Compound  System  Method  Remark  Hole barrier (interface that the polarization points toward) [eV]
CoSi₂(001)/Pca2_1-Hf₀.₅Zr₀.₅O₂(001)/CoSi₂(001) junction in short circuit with Co termination of both electrodes  8 cation layers thick, ordered alloy, fluorite-type CoSi₂ strained to match the film, abrupt interfaces, single domain, polarization referenced to cubic fluorite  HSE06 band edges on the r²SCAN+rVV10 line-up  this method missed its lab check; the electrode is strained by up to 5.1%  2.34
a shorted capacitor of polar (Pca21) Hf0.5Zr0.5O2 (001) between Rh(111) electrodes  8 cation planes thick, ordered alloy, fcc Rh strained to fit the film, abrupt single-domain model, polarization counted from cubic fluorite  RPBE on r²SCAN+rVV10 geometries  the same calculation in HSE06 missed its lab check; the electrode is strained by up to 5.4%  1.62